First-principles data

compound	system	theory	remark	result
a-In-Zn-O (cation ratio In:Zn = 1:1)	In atom (bonded to 5 O; to 6 O without the defect; 2.68 Å from the defect) at an O vacancy (charge +2; the missing O was bonded to 3 In and 1 Zn; nearest metals Zn at 1.8 Å, In at 2.5 Å, In at 2.7 Å, In at 2.7 Å and Zn at 3.0 Å)	r²SCAN	such values missed their lab check, which had only other elements; a learned potential made the glass; includes a lasting rearrangement of the glass	quadrupole coupling C_Q of ¹¹⁵In -190 MHz; field-gradient asymmetry η 0.75
a-InGaZnO (In:Ga:Zn = 10:1:1)	In atom (bonded to 6 O at 2.11 to 2.52 Å), defect-free quenched configuration #5	LAK on r2SCAN geometries	such values missed their lab check, which had only other elements; a learned potential made the glass	quadrupole coupling C_Q of ¹¹⁵In 193 MHz
a-InGaZnO (In:Ga:Zn = 4:1:1)	In atom (bonded to 6 O; 3.96 Å from the defect) at interstitial H (charge +1; as a hydroxyl; nearest metals Zn at 2.5 Å, In at 2.6 Å, In at 2.6 Å, In at 3.3 Å and Zn at 3.4 Å)	HSE06 on r2SCAN geometries	such values missed their lab check, which had only other elements; a learned potential made the glass	quadrupole coupling C_Q of ¹¹⁵In 188 MHz
a-In-Zn-O (cation ratio In:Zn = 1:5)	In atom (bonded to 5 O; 2.87 Å from the defect) at an O vacancy (charge 0; the missing O was bonded to 2 In and 2 Zn; nearest metals In at 1.7 Å, Zn at 1.9 Å, Zn at 2.1 Å, In at 2.9 Å and Zn at 3.2 Å)	HSE06 on r2SCAN geometries	such values missed their lab check, which had only other elements; a learned potential made the glass; it may ionize in a larger cell	quadrupole coupling C_Q of ¹¹⁵In 256 MHz
amorphous In-Ga oxide (In:Ga = 1:2)	In atom (bonded to 5 O; to 6 O without the defect; 3.34 Å from the defect) at interstitial H (charge -1; as H on metal; nearest metals Ga at 1.8 Å, In at 2.1 Å, In at 2.4 Å, In at 3.3 Å and Ga at 3.5 Å)	LAK on r2SCAN geometries	such values missed their lab check, which had only other elements; a learned potential made the glass; usually not the lowest form at this charge; includes a lasting rearrangement of the glass	quadrupole coupling C_Q of ¹¹⁵In 387 MHz
amorphous In-Ga oxide (In:Ga = 1:1)	In atom (bonded to 5 O and 1 H; to 6 O without the defect; 1.99 Å from the defect) at an O vacancy holding one H (charge +1; as H on metal; the missing O was bonded to 3 In and 1 Ga; nearest metals In at 2.5 Å, In at 2.5 Å, In at 2.7 Å, Ga at 2.7 Å and In at 3.0 Å)	LAK on r2SCAN geometries	such values missed their lab check, which had only other elements; a learned potential made the glass; includes a lasting rearrangement of the glass	quadrupole coupling C_Q of ¹¹⁵In -206 MHz
amorphous In-Zn oxide (In:Zn = 5:1)	In atom (bonded to 6 O; to 5 O without the defect; 2.73 Å from the defect) at an O vacancy (charge +2; the missing O was bonded to 3 In and 1 Zn; nearest metals In at 2.2 Å, In at 2.3 Å, Zn at 2.7 Å, In at 2.7 Å and In at 3.4 Å)	HSE06 on r2SCAN geometries	such values missed their lab check, which had only other elements; a learned potential made the glass	quadrupole coupling C_Q of ¹¹⁵In 290 MHz
amorphous InGaZnO4 (a-InGaZnO4)	In atom (bonded to 4 O and 1 H; to 5 O without the defect; 1.77 Å from the defect) at an O vacancy with one H 2.7 Å away (charge -1; as H on metal; the missing O was bonded to 1 In and 2 Zn; the metals nearest to the vacant site are Zn at 1.2 Å, Zn at 1.8 Å, In at 2.3 Å, Ga at 2.9 Å and Ga at 2.9 Å)	r²SCAN	such values missed their lab check, which had only other elements; a learned potential made the glass; metals trap two of the electrons, and in HSE06 such forms are almost never as stable as charge +1	quadrupole coupling C_Q of ¹¹⁵In -357 MHz; field-gradient asymmetry η 0.89
amorphous In-Zn oxide (In:Zn = 1:2)	In atom (bonded to 6 O; 3.07 Å from the defect) at an O vacancy holding one H (charge -1; as H on metal; the missing O was bonded to 2 In and 2 Zn; nearest metals Zn at 1.9 Å, In at 1.9 Å, Zn at 2.4 Å, In at 2.6 Å and Zn at 3.0 Å)	r²SCAN	such values missed their lab check, which had only other elements; a learned potential made the glass; it may ionize in a larger cell; metals trap two of the electrons, and in HSE06 such forms are almost never as stable as charge +1	quadrupole coupling C_Q of ¹¹⁵In 137 MHz; field-gradient asymmetry η 0.70
a-InGaZnO (In:Ga:Zn = 2:1:3)	In atom (bonded to 6 O; 3.98 Å from the defect) at an O vacancy holding one H (charge -1; as H on metal; the missing O was bonded to 2 In and 1 Ga; nearest metals In at 1.9 Å, Ga at 1.9 Å, In at 2.4 Å, Zn at 2.6 Å and Zn at 3.3 Å)	HSE06 on r2SCAN geometries	such values missed their lab check, which had only other elements; a learned potential made the glass; it may ionize in a larger cell; metals trap two of the electrons, and in HSE06 such forms are almost never as stable as charge +1; the sign means little, as η is near 1	quadrupole coupling C_Q of ¹¹⁵In -345 MHz
a-InGaZnO (In:Ga:Zn = 2:1:2)	In atom (bonded to 6 O; 3.24 Å from the defect) at interstitial H (charge -1; as H on metal; nearest metals Zn at 1.7 Å, Zn at 1.8 Å, In at 3.0 Å, Ga at 3.0 Å and In at 3.2 Å)	LAK on r2SCAN geometries	such values missed their lab check, which had only other elements; a learned potential made the glass; usually not the lowest form at this charge	quadrupole coupling C_Q of ¹¹⁵In -193 MHz
a-In-Ga-O (cation ratio In:Ga = 2:1)	In atom (bonded to 5 O; 3.55 Å from the defect) at an O vacancy (charge 0; the missing O was bonded to 2 In and 1 Ga; nearest metals In at 1.9 Å, In at 2.1 Å, Ga at 2.2 Å, In at 3.6 Å and In at 3.6 Å)	LAK on r2SCAN geometries	such values missed their lab check, which had only other elements; a learned potential made the glass; it may ionize in a larger cell	quadrupole coupling C_Q of ¹¹⁵In 224 MHz
a-In-Zn-O (cation ratio In:Zn = 2:1)	In atom (neighbours O at 2.04, 2.12, 2.14 and 2.36 Å; H at 1.81 Å; nearest metal In at 3.09 Å; 1.81 Å from the defect) at an O vacancy holding one H (charge +1; as H on metal; the missing O was bonded to 3 In; nearest metals In at 2.0 Å, In at 2.3 Å, In at 2.4 Å, In at 3.1 Å and In at 3.2 Å)	LAK on r2SCAN geometries	such values missed their lab check, which had only other elements; a learned potential made the glass; the structure isn't a minimum in HSE06	quadrupole coupling C_Q of ¹¹⁵In -179 MHz; field-gradient asymmetry η 0.61
a-InGaZnO (In:Ga:Zn = 5:1:6)	In atom (bonded to 5 O; 2.98 Å from the defect) at interstitial H (charge +1; as a hydroxyl; nearest metals Zn at 2.4 Å, Zn at 2.4 Å, In at 2.6 Å, Ga at 2.7 Å and In at 2.9 Å)	HSE06 on r2SCAN geometries	such values missed their lab check, which had only other elements; a learned potential made the glass	quadrupole coupling C_Q of ¹¹⁵In 211 MHz
a-InGaZnO (In:Ga:Zn = 3:1:2)	In atom (with a share of the trapped electrons; neighbours O at 2.15, 2.17, 2.23 and 2.23 Å; nearest metal In at 2.78 Å; 4.21 Å from the defect) at interstitial H (charge -1; as a hydroxyl; nearest metals Ga at 2.3 Å, Zn at 2.5 Å, In at 2.6 Å, In at 2.8 Å and Zn at 2.8 Å)	HSE06 on r2SCAN geometries	such values missed their lab check, which had only other elements; a learned potential made the glass; it may ionize in a larger cell; metals trap two of the electrons, and in HSE06 such forms are almost never as stable as charge +1	quadrupole coupling C_Q of ¹¹⁵In -249 MHz; field-gradient asymmetry η 0.58
a-In-Ga-O (cation ratio In:Ga = 1:5)	In atom (bonded to 6 O at 2.01 to 2.52 Å), defect-free quenched configuration #3	LAK on r2SCAN geometries	such values missed their lab check, which had only other elements; a learned potential made the glass	quadrupole coupling C_Q of ¹¹⁵In -377 MHz
a-InGaZnO (In:Ga:Zn = 3:2:1)	In atom (bonded to 5 O; 3.59 Å from the defect) at interstitial H (charge +1; as a hydroxyl; nearest metals Zn at 2.4 Å, Ga at 2.5 Å, Zn at 2.5 Å, In at 2.9 Å and In at 3.1 Å)	HSE06 on r2SCAN geometries	such values missed their lab check, which had only other elements; a learned potential made the glass	quadrupole coupling C_Q of ¹¹⁵In 300 MHz
amorphous In-Ga-Zn oxide (In:Ga:Zn = 3:1:1)	In atom (neighbours O at 2.00, 2.03, 2.05 and 2.12 Å; nearest metal Ga at 3.13 Å; 2.39 Å from the defect) at an O vacancy (charge +2; the missing O was bonded to 3 In and 1 Zn; nearest metals Zn at 2.1 Å, In at 2.3 Å, In at 2.4 Å, In at 2.6 Å and Ga at 3.8 Å)	HSE06 on r2SCAN geometries	such values missed their lab check, which had only other elements; a learned potential made the glass	quadrupole coupling C_Q of ¹¹⁵In 206 MHz; field-gradient asymmetry η 0.89
a-In-Ga-O (cation ratio In:Ga = 3:1)	In atom (bonded to 5 O; to 6 O without the defect; 2.34 Å from the defect) at an O vacancy (charge +2; the missing O was bonded to 2 In and 2 Ga; nearest metals Ga at 2.2 Å, Ga at 2.3 Å, In at 2.3 Å, In at 2.4 Å and Ga at 3.6 Å)	r²SCAN	such values missed their lab check, which had only other elements; a learned potential made the glass	quadrupole coupling C_Q of ¹¹⁵In 192 MHz; field-gradient asymmetry η 0.46
a-InGaZnO (In:Ga:Zn = 1:3:2)	In atom (bonded to 6 O; 2.83 Å from the defect) at interstitial H (charge +1; as a hydroxyl; nearest metals Ga at 2.3 Å, Zn at 2.4 Å, Zn at 2.4 Å, Ga at 2.7 Å and Zn at 2.7 Å)	r²SCAN	such values missed their lab check, which had only other elements; a learned potential made the glass	quadrupole coupling C_Q of ¹¹⁵In -263 MHz; field-gradient asymmetry η 0.78
a-InGaZnO (In:Ga:Zn = 1:4:1)	In atom (bonded to 6 O at 2.04 to 2.58 Å), defect-free quenched configuration #7	LAK on r2SCAN geometries	such values missed their lab check, which had only other elements; a learned potential made the glass	quadrupole coupling C_Q of ¹¹⁵In -215 MHz
amorphous In-Ga-Zn oxide (In:Ga:Zn = 2:3:1)	In atom (bonded to 6 O; 3.87 Å from the defect) at an O vacancy (charge +2; the missing O was bonded to 1 In and 2 Ga; nearest metals Ga at 1.9 Å, Ga at 2.3 Å, In at 2.5 Å, In at 3.0 Å and Ga at 3.2 Å)	HSE06 on r2SCAN geometries	such values missed their lab check, which had only other elements; a learned potential made the glass	quadrupole coupling C_Q of ¹¹⁵In 64 MHz
amorphous In-Ga-Zn oxide (In:Ga:Zn = 2:1:1)	In atom (bonded to 5 O; to 6 O without the defect; 2.84 Å from the defect) at an O vacancy with one H 2.6 Å away (charge -1; as H on metal; the missing O was bonded to 3 In; the metals nearest to the vacant site are In at 1.7 Å, In at 1.8 Å, In at 2.3 Å, In at 3.1 Å and Ga at 3.4 Å)	LAK on r2SCAN geometries	such values missed their lab check, which had only other elements; a learned potential made the glass; it may ionize in a larger cell; metals trap two of the electrons, and in HSE06 such forms are almost never as stable as charge +1	quadrupole coupling C_Q of ¹¹⁵In 249 MHz
amorphous In2O3 (a-In2O3)	In atom (bonded to 5 O at 2.06 to 2.20 Å), defect-free quenched configuration #6	LAK on r2SCAN geometries	such values missed their lab check, which had only other elements; a learned potential made the glass	quadrupole coupling C_Q of ¹¹⁵In 189 MHz